Crystal; Space group; Theory; Interband contribution to ε2 at 3 eV; Interband contribution to ε2 at 5 eV
IrPZr; Pnma, orthorhombic; r2SCAN; 19; 11